Relaxed structures from a DFT study of interstitial O near the interface of Al2SiO5 on GaN(0001)

They can include metastable forms and reference structures, such as a clean host or a free molecule. Learned potentials proposed many of the starting structures, and made any amorphous part.

A periodic cell (Al30Ga75H4N75O77Si15, charge +1, net moment 1 μB), relaxed in r2SCAN:
276
Lattice="11.4785 0 0 -0.4415 11.47 0 0.5053 -0.5656 23.5528" pbc="T T T"
N 3.61 0.917 0.003
N 0.473 1.661 0.039
N 7.255 8.624 0.019
N 1.011 10.142 0.033
N 2.717 3.97 0.11
N 8.09 5.56 0.059
N 10.3 7.852 0.051
N 9.395 10.877 0.066
Ga 8.471 0.727 0.486
Ga 5.402 1.5 0.48
Ga 7.601 3.738 0.528
Ga 4.585 4.542 0.478
Ga 3.657 7.543 0.513
Ga 5.864 9.842 0.546
Ga 2.247 2.152 0.631
Ga 10.702 3.009 0.63
Ga 1.402 5.329 0.568
Ga 9.889 6.011 0.589
Ga 6.724 6.847 0.594
Ga 0.597 8.342 0.647
Ga 2.835 10.551 0.581
Ga 8.952 9.086 0.704
Ga -0.322 11.378 0.706
N 4.619 4.53 2.436
N 8.481 0.689 2.474
N 5.404 1.454 2.471
N 7.634 3.744 2.499
N 1.428 5.304 2.544
N 3.628 7.559 2.523
N 5.857 9.886 2.519
N 2.303 2.186 2.577
N 10.713 2.98 2.584
N 9.845 6.043 2.554
N 6.753 6.828 2.556
N 0.58 8.331 2.586
N 8.966 9.104 2.623
N 2.77 10.626 2.552
N -0.332 11.381 2.626
Ga 2.822 4.019 2.766
Ga 5.873 3.231 3.128
Ga 4.981 6.309 3.133
Ga 6.724 0.19 3.161
Ga 3.656 0.933 3.19
Ga 0.539 1.7 3.243
Ga 8.932 2.464 3.161
Ga 11.147 4.766 3.205
Ga 8.063 5.534 3.16
Ga 1.9 7.057 3.224
Ga 10.286 7.819 3.221
Ga 7.175 8.607 3.187
Ga 4.091 9.342 3.165
Ga 1.015 10.117 3.229
Ga 9.361 10.899 3.213
O 3.307 4.136 4.661
N 6.71 0.186 5.127
N 8.946 2.444 5.122
N 5.917 3.212 5.101
N 8.032 5.532 5.127
N 5.001 6.347 5.106
N 7.17 8.619 5.144
N 4.073 9.338 5.136
N 3.628 0.928 5.16
N 0.488 1.637 5.194
N 11.064 4.764 5.156
N 1.866 7.051 5.18
N 10.27 7.831 5.175
N 0.991 10.121 5.184
N 9.347 10.878 5.161
N 2.282 3.846 5.49
Ga 11.535 -0.135 5.84
Ga 8.476 0.681 5.793
Ga 5.394 1.459 5.784
Ga 10.684 2.962 5.801
Ga 7.665 3.726 5.765
Ga 4.818 4.595 5.798
Ga 9.771 6.056 5.782
Ga 6.746 6.849 5.766
Ga 3.647 7.559 5.801
Ga 0.551 8.356 5.833
Ga 8.926 9.101 5.798
Ga 5.828 9.87 5.785
Ga 2.765 10.591 5.825
Ga 2.221 1.978 5.936
Ga 1.231 5.399 5.904
N 8.489 0.681 7.743
N 5.368 1.457 7.729
N 7.595 3.73 7.719
N 4.488 4.502 7.686
N 9.814 6.037 7.726
N 6.693 6.794 7.716
N 3.632 7.553 7.744
N 5.818 9.863 7.739
N 11.55 -0.111 7.806
N 10.689 2.97 7.751
N 1.389 5.296 7.813
N 0.559 8.356 7.786
N 8.921 9.086 7.752
N 2.742 10.602 7.79
N 2.28 2.149 7.86
Ga 6.71 0.19 8.348
Ga 8.037 5.533 8.322
Ga 0.481 1.673 8.448
Ga 8.923 2.464 8.389
Ga 5.817 3.233 8.373
Ga 2.724 3.992 8.379
Ga 11.108 4.751 8.409
Ga 4.933 6.283 8.413
Ga 1.881 7.075 8.432
Ga 10.264 7.821 8.38
Ga 7.146 8.578 8.371
Ga 4.067 9.317 8.436
Ga 9.332 10.855 8.443
Ga 3.647 0.891 8.457
Ga 0.981 10.133 8.492
N 8.062 5.545 10.243
N 6.701 0.222 10.266
N 8.932 2.483 10.345
N 5.8 3.262 10.309
N 2.731 3.999 10.349
N 11.145 4.746 10.344
N 10.297 7.809 10.314
N 7.132 8.562 10.306
N 3.633 0.9 10.412
N 0.48 1.684 10.394
N 4.926 6.25 10.36
N 1.889 7.054 10.351
N 4.063 9.289 10.385
N 9.297 10.848 10.419
N 0.97 10.164 10.504
Ga 2.275 2.198 10.896
Ga 7.585 3.793 10.863
Ga 9.814 6.041 10.882
Ga 6.705 6.774 10.902
Ga 5.835 9.879 10.905
Ga 8.425 0.704 10.978
Ga 5.399 1.458 10.953
Ga 10.674 2.997 11.016
Ga 1.422 5.292 10.975
Ga 0.569 8.318 10.971
Ga 8.894 9.011 11.023
Ga 11.473 -0.077 11.08
Ga 4.486 4.501 11.055
Ga 3.634 7.519 11.134
Ga 2.809 10.574 11.142
H 8.999 8.641 12.499
O 6.024 10.363 12.604
O 7.564 3.833 12.708
O 9.781 5.682 12.721
O 6.827 6.407 12.684
O 8.346 1.086 12.841
O 5.451 1.819 12.802
O 2.223 2.099 12.754
O 0.957 8.173 12.773
O 11.082 0.368 12.924
O 11.083 3.155 12.907
O 4.15 4.16 12.917
O 1.179 5.448 12.873
O 3.57 7.064 12.905
O 3.312 10.389 12.898
Al 7.107 2.262 13.415
Al 0.609 1.779 13.531
Al 11.129 4.834 13.507
Al 8.178 5.432 13.526
Al 3.858 2.237 13.611
Al 2.147 6.656 13.804
Al 9.498 0.184 13.903
O 8.135 10.093 14.029
Si 6.446 10.086 14.099
Si 0.546 8.821 14.2
Al 6.335 7.048 14.29
O 1.323 10.212 14.444
Si 2.871 10.781 14.385
Si 4.272 4.762 14.453
O 10.486 8.875 14.484
O 3.458 0.88 14.631
O 8.11 7.035 14.629
O 5.924 8.659 14.619
O 8.763 4.476 14.887
O 5.558 5.593 14.85
Al 8.828 8.63 14.864
O 7.108 2.414 15.081
O 4.079 3.249 15.139
O 2.947 5.514 15.108
O 1.159 7.547 15.099
O 6.466 -0.267 15.154
O 0.792 1.746 15.202
O 11.2 5.251 15.279
O 9.732 0.768 15.475
O 3.55 10.274 15.85
Si 9.767 4.764 16.043
Al 0.097 6.764 16.447
O 8.632 9.226 16.438
Al 5.609 -0.36 16.648
Al 1.065 0.832 16.578
Si 6.672 2.451 16.575
O 5.304 1.537 16.843
Al 3.623 2.419 16.766
O 10.116 3.385 16.881
O 0.757 10.586 16.881
Al 9.499 1.393 17.017
O 1.785 3.522 16.988
Al 2.786 5.061 16.974
O 9.698 6.129 16.959
O 6.623 3.905 17.221
O 2.691 0.988 17.303
O 1.465 6.19 17.428
O 11.159 8.156 17.421
Al 2.656 10.648 17.397
O 7.775 1.612 17.516
Al 0.25 3.253 17.724
O 3.897 6.631 17.688
O 6.715 6.808 17.719
O 4.02 3.907 17.754
Si 8.142 9.714 17.841
O 6.53 10.142 17.75
O 11.316 1.402 17.89
Si 0.391 9.434 17.982
O 9.362 -0.266 18.238
Al 8.434 6.757 18.225
O 2.027 9.072 18.202
O 4.211 10.825 18.216
Al 2.416 7.343 18.442
Si 5.327 6.922 18.512
Al 5.576 4.097 18.589
O 8.431 8.462 18.846
Al 10.751 0.158 19.247
O 11.334 4.105 19.198
Al 5.444 10.084 19.213
O 11.245 10.205 19.221
O 8.828 5.32 19.264
O 4.967 8.321 19.281
Al 7.552 1.724 19.364
O 9.174 2.547 19.42
O 5.402 5.603 19.54
O 6.212 2.821 19.632
Si 9.755 4.094 19.656
O 7.085 0.084 19.946
O 2.074 6.965 20.044
O 10.695 0.908 20.898
O 5.359 10.038 21.084
O 1.773 -0.367 21.293
O 7.685 1.961 21.319
O 1.435 2.569 21.296
O 10.105 3.815 21.287
O 2.34 4.733 21.312
O 9.402 7.314 21.286
O 6.376 7.514 21.32
O 8.061 9.887 21.333
O 4.624 2.638 21.417
O 0.248 8.653 21.445
O 2.944 9.038 21.358
Al 9.45 2.138 21.53
Si 6.266 2.935 21.477
Al 0.459 4.235 21.512
O 6.722 4.48 21.484
Al 5.701 5.888 21.465
O 0.28 6.023 21.452
Si 2.446 6.364 21.479
O 4.074 6.683 21.486
Al 4.629 8.441 21.5
Si 6.765 10.82 21.466
Al 0.844 0.99 21.733
Al 7.95 8.164 21.661
Al 3.06 3.213 21.791
Si 10.887 7.32 21.842
Si 1.537 9.595 21.804
H 4.076 0.334 22.534
H 8.56 5.003 22.591
H 9.904 10.237 22.599
N 7.192 -0.335 23.248
N 9.485 1.931 23.424
N 6.353 2.682 23.381
N 2.33 6.539 23.352
N 11.695 4.169 23.479
N 5.507 5.749 23.486
N 4.647 8.743 23.484

A periodic cell (Al30Ga75H4N75O77Si15, charge +1, net moment 1 μB), relaxed in r2SCAN:
276
Lattice="11.4785 0 0 -0.4415 11.47 0 0.5053 -0.5656 23.5528" pbc="T T T"
N 3.582 0.904 0.011
N 0.456 1.647 0.044
N 2.663 3.933 0.035
N 4.964 6.256 0.028
N 7.245 8.603 0.011
N 0.993 10.117 0.03
N 8.082 5.531 0.05
N 10.281 7.83 0.053
N 9.38 10.859 0.065
Ga 8.458 0.711 0.487
Ga 5.382 1.461 0.476
Ga 7.563 3.716 0.527
Ga 4.48 4.435 0.475
Ga 3.606 7.539 0.467
Ga 5.848 9.816 0.541
Ga 10.681 2.992 0.633
Ga 1.408 5.275 0.605
Ga 9.879 5.988 0.599
Ga 6.732 6.826 0.557
Ga 2.815 10.538 0.574
Ga 2.231 2.166 0.661
Ga 0.579 8.317 0.65
Ga 8.939 9.071 0.706
Ga -0.333 11.363 0.702
N 4.481 4.383 2.434
N 8.471 0.677 2.473
N 5.396 1.408 2.461
N 7.589 3.731 2.504
N 6.735 6.802 2.547
N 3.605 7.562 2.501
N 5.848 9.858 2.518
N 2.755 10.599 2.542
N 2.278 2.162 2.589
N 10.686 2.971 2.583
N 1.43 5.282 2.568
N 9.821 6.026 2.563
N 0.565 8.315 2.588
N 8.947 9.087 2.625
N -0.347 11.359 2.621
Ga 4.93 6.211 2.727
Ga 5.831 3.188 3.126
Ga 6.72 0.164 3.155
Ga 3.638 0.907 3.176
Ga 0.517 1.682 3.232
Ga 8.908 2.459 3.163
Ga 2.733 3.962 3.158
Ga 11.143 4.756 3.203
Ga 8.039 5.513 3.17
Ga 1.892 7.045 3.225
Ga 10.273 7.805 3.221
Ga 7.159 8.585 3.195
Ga 4.083 9.333 3.167
Ga 1.003 10.102 3.227
Ga 9.351 10.887 3.212
O 4.784 5.72 4.638
N 6.74 0.164 5.122
N 3.624 0.949 5.144
N 8.921 2.474 5.124
N 5.855 3.15 5.1
N 2.685 3.931 5.131
N 8.052 5.527 5.14
N 4.064 9.434 5.14
N 0.514 1.683 5.182
N 11.157 4.76 5.153
N 1.879 7.066 5.181
N 10.269 7.828 5.175
N 7.215 8.653 5.153
N 0.986 10.121 5.182
N 9.377 10.911 5.16
N 5.072 6.763 5.441
Ga 11.572 -0.09 5.833
Ga 8.492 0.699 5.791
Ga 5.405 1.391 5.777
Ga 2.263 2.17 5.813
Ga 10.684 2.979 5.785
Ga 7.594 3.735 5.769
Ga 4.436 4.2 5.799
Ga 1.441 5.27 5.801
Ga 9.844 6.03 5.78
Ga 0.541 8.347 5.831
Ga 8.968 9.141 5.803
Ga 5.845 9.874 5.801
Ga 2.735 10.667 5.826
Ga 6.932 6.903 5.871
Ga 3.508 7.768 5.905
N 8.501 0.696 7.741
N 5.382 1.468 7.724
N 10.7 2.985 7.736
N 7.603 3.744 7.72
N 4.507 4.524 7.688
N 1.443 5.287 7.746
N 9.841 6.044 7.722
N 11.573 -0.087 7.798
N 2.305 2.214 7.781
N 6.752 6.825 7.785
N 3.619 7.608 7.811
N 0.567 8.366 7.785
N 8.942 9.11 7.757
N 5.83 9.876 7.755
N 2.746 10.632 7.792
Ga 8.077 5.529 8.345
Ga 6.724 0.208 8.356
Ga 3.64 0.935 8.425
Ga 0.521 1.705 8.406
Ga 8.941 2.48 8.38
Ga 5.834 3.252 8.372
Ga 2.746 4.015 8.407
Ga 11.159 4.763 8.369
Ga 4.953 6.308 8.384
Ga 1.869 7.066 8.432
Ga 10.276 7.832 8.379
Ga 7.174 8.62 8.413
Ga 9.357 10.884 8.439
Ga 4.075 9.369 8.475
Ga 0.99 10.147 8.488
N 6.714 0.239 10.274
N 8.95 2.499 10.338
N 5.813 3.277 10.308
N 11.172 4.761 10.317
N 8.083 5.552 10.258
N 4.94 6.268 10.344
N 10.308 7.82 10.312
N 7.151 8.589 10.342
N 3.639 0.924 10.39
N 0.504 1.702 10.365
N 2.747 4.016 10.365
N 1.89 7.06 10.351
N 4.077 9.317 10.412
N 9.313 10.869 10.413
N 0.98 10.177 10.5
Ga 5.404 1.475 10.946
Ga 2.288 2.214 10.897
Ga 7.6 3.799 10.866
Ga 9.839 6.047 10.876
Ga 6.72 6.786 10.897
Ga 5.848 9.903 10.934
Ga 8.443 0.723 10.975
Ga 10.699 3.014 10.991
Ga 1.434 5.305 10.985
Ga 0.579 8.332 10.972
Ga 8.923 9.032 11.034
Ga 11.489 -0.055 11.064
Ga 4.505 4.522 11.057
Ga 3.642 7.531 11.123
Ga 2.813 10.604 11.141
H 9.072 8.684 12.51
O 6.013 10.404 12.629
O 7.568 3.836 12.708
O 9.792 5.683 12.716
O 6.83 6.409 12.68
O 8.357 1.095 12.84
O 5.454 1.827 12.799
O 2.234 2.099 12.755
O 0.957 8.189 12.776
O 11.09 0.378 12.912
O 11.1 3.164 12.891
O 4.162 4.173 12.918
O 1.184 5.459 12.879
O 3.571 7.075 12.897
O 3.306 10.438 12.9
Al 7.112 2.265 13.414
Al 0.616 1.785 13.525
Al 11.136 4.837 13.507
Al 8.185 5.436 13.517
Al 3.867 2.246 13.612
Al 2.154 6.666 13.805
Al 9.507 0.186 13.897
O 8.139 10.096 14.026
Si 6.451 10.095 14.113
Si 0.55 8.832 14.207
Al 6.343 7.053 14.285
O 1.325 10.224 14.45
Si 2.868 10.804 14.393
Si 4.278 4.772 14.454
O 10.493 8.886 14.505
O 8.119 7.04 14.62
O 5.928 8.662 14.612
O 3.461 0.902 14.655
O 8.758 4.477 14.881
O 5.562 5.605 14.854
Al 8.831 8.634 14.866
O 7.103 2.408 15.082
O 4.086 3.259 15.139
O 2.949 5.52 15.106
O 1.163 7.553 15.1
O 6.481 -0.271 15.184
O 0.787 1.739 15.197
O 11.192 5.253 15.28
O 9.735 0.757 15.476
O 3.547 10.282 15.853
Si 9.758 4.76 16.04
Al 0.092 6.761 16.442
O 8.61 9.218 16.441
Al 1.049 0.824 16.576
Si 6.662 2.442 16.574
Al 5.601 -0.366 16.661
O 5.294 1.53 16.846
Al 3.613 2.405 16.751
O 10.104 3.376 16.87
O 0.744 10.579 16.881
Al 9.488 1.384 17.015
O 1.769 3.517 16.974
Al 2.774 5.051 16.968
O 9.683 6.119 16.962
O 6.609 3.897 17.218
O 2.675 0.982 17.306
O 1.457 6.183 17.424
O 11.147 8.147 17.419
Al 2.643 10.645 17.4
O 7.764 1.602 17.517
Al 11.715 3.246 17.715
O 4.003 3.894 17.75
O 3.887 6.625 17.685
O 6.699 6.794 17.733
Si 8.13 9.7 17.849
O 6.515 10.122 17.767
O 11.301 1.394 17.887
Si 0.378 9.427 17.981
O 9.348 -0.279 18.242
Al 8.421 6.739 18.227
O 2.015 9.064 18.199
O 4.197 10.814 18.224
Al 2.405 7.335 18.439
Si 5.309 6.906 18.519
Al 5.558 4.083 18.585
O 8.423 8.444 18.849
Al 10.736 0.149 19.249
O 11.315 4.106 19.181
Al 5.428 10.069 19.221
O 11.231 10.196 19.22
O 8.806 5.302 19.267
O 4.948 8.3 19.303
Al 7.543 1.714 19.367
O 9.167 2.533 19.417
O 5.372 5.585 19.546
O 6.205 2.815 19.629
Si 9.744 4.082 19.651
O 7.076 0.074 19.957
O 2.079 6.959 20.042
O 10.668 0.887 20.904
O 5.351 10.015 21.082
O 1.747 -0.384 21.295
O 7.673 1.962 21.317
O 1.395 2.544 21.27
O 10.098 3.806 21.284
O 2.321 4.703 21.272
O 9.393 7.275 21.286
O 6.357 7.473 21.337
O 8.047 9.852 21.324
O 4.601 2.591 21.391
O 0.23 8.636 21.442
O 2.928 9.033 21.35
Al 9.434 2.127 21.533
Si 6.238 2.907 21.476
Al 0.449 4.213 21.525
O 6.673 4.46 21.508
Al 5.661 5.859 21.461
O 0.3 6.015 21.461
Si 2.399 6.33 21.479
O 4.045 6.655 21.522
Al 4.605 8.422 21.486
Si 6.757 10.793 21.466
Al 0.819 0.971 21.742
Al 3.029 3.173 21.741
Al 7.938 8.131 21.651
Si 10.877 7.301 21.847
Si 1.519 9.578 21.803
H 4.039 0.335 22.542
H 8.573 4.968 22.582
H 9.886 10.218 22.598
N 7.183 -0.363 23.245
N 9.46 1.919 23.427
N 6.32 2.647 23.377
N 2.297 6.502 23.355
N 11.686 4.153 23.489
N 4.631 8.73 23.469

A periodic cell (Al30Ga75H4N75O77Si15, charge +2), relaxed in r2SCAN:
276
Lattice="11.4785 0 0 -0.4415 11.47 0 0.5053 -0.5656 23.5528" pbc="T T T"
N 3.623 0.924 0.046
N 10.335 7.841 0.035
N 1.051 10.136 0.029
N 0.506 1.668 0.05
N 2.721 3.954 0.077
N 9.434 10.881 0.051
Ga 8.509 0.731 0.475
Ga 5.426 1.468 0.499
Ga 7.598 3.721 0.52
N 5 6.29 0.515
Ga 6.844 6.86 0.495
Ga 3.608 7.595 0.519
Ga 5.929 9.838 0.54
Ga 10.722 3.002 0.641
Ga 4.505 4.428 0.604
Ga 1.463 5.295 0.64
Ga 9.924 6.001 0.594
Ga 2.853 10.577 0.619
Ga 2.271 2.184 0.697
Ga 0.619 8.341 0.661
Ga 8.982 9.09 0.667
Ga -0.285 11.382 0.703
N 8.5 0.691 2.464
N 5.429 1.437 2.488
N 7.621 3.746 2.503
N 9.875 6.037 2.549
N 6.906 6.853 2.471
N 5.886 9.869 2.515
N 2.316 2.192 2.622
N 10.715 2.979 2.588
N 4.521 4.454 2.6
N 1.464 5.294 2.593
Ga 5.04 6.315 2.573
N 3.603 7.607 2.555
N 0.589 8.335 2.591
N 8.991 9.115 2.593
N 2.791 10.621 2.573
N -0.308 11.378 2.622
Ga 6.749 0.181 3.162
Ga 3.671 0.931 3.205
Ga 0.549 1.696 3.246
Ga 8.934 2.468 3.164
Ga 5.868 3.22 3.175
Ga 2.763 3.991 3.224
Ga 11.176 4.76 3.209
Ga 8.103 5.515 3.159
Ga 10.296 7.822 3.212
Ga 7.214 8.613 3.18
Ga 4.117 9.348 3.194
Ga 1.03 10.116 3.242
Ga 9.386 10.907 3.201
Ga 1.897 7.06 3.252
O 5.505 6.471 4.587
N 6.734 0.164 5.129
N 8.924 2.462 5.125
N 5.848 3.216 5.142
N 8.127 5.501 5.13
N 7.215 8.647 5.145
N 3.641 0.931 5.167
N 0.527 1.682 5.192
N 2.691 3.936 5.182
N 11.164 4.74 5.157
N 1.797 7.064 5.201
N 10.257 7.832 5.168
N 4.082 9.349 5.165
N 0.997 10.121 5.193
N 9.384 10.909 5.154
N 4.533 6.165 5.403
Ga 11.581 -0.09 5.841
Ga 8.491 0.69 5.795
Ga 5.411 1.42 5.793
Ga 2.28 2.161 5.838
Ga 10.685 2.965 5.793
Ga 7.613 3.728 5.784
Ga 1.423 5.257 5.827
Ga 9.888 6.027 5.79
Ga 7.043 6.891 5.818
Ga 0.512 8.363 5.85
Ga 8.974 9.148 5.809
Ga 5.841 9.863 5.812
Ga 2.756 10.635 5.84
Ga 4.439 4.29 5.868
Ga 3.462 7.698 5.905
N 8.489 0.68 7.744
N 5.378 1.447 7.737
N 10.688 2.969 7.742
N 7.594 3.726 7.729
N 9.825 6.037 7.728
N 6.697 6.793 7.693
N 11.559 -0.105 7.802
N 2.29 2.187 7.799
N 4.482 4.471 7.783
N 1.424 5.271 7.766
N 3.606 7.579 7.81
N 0.547 8.358 7.798
N 8.922 9.091 7.756
N 5.817 9.859 7.758
N 2.739 10.61 7.802
Ga 8.052 5.514 8.331
Ga 6.716 0.187 8.369
Ga 3.633 0.917 8.434
Ga 0.506 1.684 8.416
Ga 8.931 2.461 8.389
Ga 5.829 3.219 8.398
Ga 2.714 3.984 8.436
Ga 11.137 4.747 8.38
Ga 4.922 6.271 8.396
Ga 1.844 7.052 8.442
Ga 10.259 7.822 8.395
Ga 7.148 8.59 8.392
Ga 9.342 10.867 8.442
Ga 4.063 9.346 8.477
Ga 0.978 10.134 8.5
N 8.052 5.542 10.243
N 6.699 0.214 10.289
N 8.93 2.48 10.345
N 5.802 3.251 10.327
N 11.145 4.745 10.321
N 4.92 6.256 10.347
N 10.285 7.807 10.327
N 7.129 8.56 10.32
N 3.624 0.909 10.395
N 0.483 1.68 10.373
N 2.714 3.996 10.384
N 1.866 7.051 10.359
N 4.057 9.3 10.415
N 9.292 10.851 10.408
N 0.962 10.161 10.511
Ga 2.266 2.192 10.906
Ga 7.583 3.784 10.869
Ga 9.811 6.032 10.872
Ga 6.695 6.77 10.903
Ga 5.833 9.878 10.939
Ga 8.429 0.704 10.986
Ga 5.389 1.451 10.961
Ga 10.679 2.995 10.992
Ga 4.484 4.501 11.043
Ga 1.407 5.291 10.985
Ga 0.555 8.32 10.989
Ga 8.896 9.019 11.032
Ga 11.464 -0.076 11.07
Ga 3.621 7.517 11.127
Ga 2.793 10.593 11.142
H 9.022 8.72 12.52
O 5.997 10.337 12.647
O 7.544 3.817 12.71
O 9.759 5.661 12.709
O 6.798 6.395 12.683
O 5.438 1.801 12.814
O 2.211 2.066 12.763
O 0.91 8.182 12.807
O 11.052 0.35 12.914
O 8.335 1.061 12.851
O 11.079 3.143 12.889
O 4.14 4.155 12.891
O 1.142 5.463 12.864
O 3.529 7.076 12.898
O 3.279 10.479 12.906
Al 7.099 2.245 13.421
Al 0.583 1.756 13.517
Al 11.111 4.819 13.492
Al 8.155 5.429 13.51
Al 3.848 2.237 13.603
Al 2.095 6.684 13.79
Al 9.477 0.15 13.919
Si 6.409 10.057 14.145
O 8.095 10.069 14.092
Si 0.502 8.839 14.237
Al 6.318 7.037 14.294
Si 4.233 4.772 14.417
O 1.285 10.236 14.448
Si 2.827 10.82 14.398
O 8.096 7.032 14.613
O 10.448 8.914 14.557
O 3.439 0.919 14.693
O 5.88 8.631 14.661
O 5.507 5.603 14.848
O 8.691 4.469 14.88
Al 8.791 8.618 14.926
O 2.882 5.497 15.046
O 7.122 2.328 15.095
O 4.062 3.263 15.115
O 1.109 7.553 15.126
O 6.432 -0.307 15.214
O 0.729 1.672 15.187
O 11.161 5.218 15.263
O 9.701 0.688 15.514
O 3.493 10.273 15.85
Si 9.724 4.726 16.011
Al 11.529 6.732 16.465
O 8.536 9.107 16.535
Al 0.956 0.74 16.558
Si 6.632 2.41 16.57
Al 5.515 -0.333 16.662
Al 3.503 2.362 16.674
O 5.243 1.522 16.845
O 10.056 3.325 16.811
O 1.728 3.47 16.846
Al 2.709 5.01 16.877
O 9.673 6.088 16.938
O 0.669 10.5 16.886
Al 9.438 1.362 17.033
O 6.534 3.885 17.162
O 2.592 0.931 17.282
O 1.436 6.15 17.418
Al 2.565 10.607 17.385
O 3.863 6.585 17.465
O 6.738 6.821 17.54
O 11.092 8.083 17.504
O 7.73 1.641 17.58
Al 11.685 3.208 17.618
O 3.898 3.844 17.717
O 11.265 1.37 17.878
Si 8.101 9.69 17.928
O 6.505 10.179 17.885
Si 0.333 9.376 18.026
Al 8.43 6.757 18.17
Si 5.301 6.895 18.218
O 1.98 9.021 18.2
O 4.125 10.787 18.212
O 9.348 -0.31 18.252
Al 2.442 7.298 18.383
Al 5.453 4.02 18.491
O 8.352 8.414 18.942
O 11.329 4.179 19.017
O 4.876 8.197 19.092
Al 5.287 9.897 19.136
Al 10.72 0.149 19.27
O 8.797 5.336 19.269
O 5.365 5.61 19.302
O 11.215 10.186 19.256
Al 7.567 1.921 19.436
O 9.232 2.597 19.404
Si 9.816 4.149 19.603
O 6.154 2.94 19.671
O 2.257 6.929 20.014
O 7.346 0.358 20.206
O 10.7 0.938 20.905
O 5.482 10 20.938
Al 5.622 6.009 21.002
O 10.238 3.877 21.228
O 6.409 7.528 21.233
O 1.778 -0.358 21.294
O 1.448 2.574 21.298
O 2.443 4.703 21.306
O 9.501 7.253 21.252
O 3.017 9.108 21.333
O 8.153 9.864 21.316
O 4.609 2.4 21.446
O 7.743 2.459 21.357
O 0.339 8.63 21.423
Si 6.867 10.808 21.446
Al 9.487 2.225 21.517
O 0.464 6.048 21.464
Si 2.447 6.332 21.489
Al 8.033 8.14 21.527
Si 6.163 2.986 21.555
Al 0.55 4.226 21.582
O 4.123 6.704 21.605
Al 4.656 8.497 21.609
Al 0.85 0.998 21.743
O 6.196 4.597 21.703
Al 3.102 3.15 21.781
Si 10.974 7.311 21.836
Si 1.59 9.614 21.803
H 8.687 4.949 22.52
H 4.083 0.382 22.578
H 9.933 10.254 22.583
N 7.229 -0.354 23.23
N 9.506 1.942 23.413
N 6.327 2.673 23.443
N 2.348 6.525 23.374
N 11.744 4.171 23.509
N 8.64 4.959 23.539
N 7.804 8.06 23.472
N 4.688 8.774 23.503
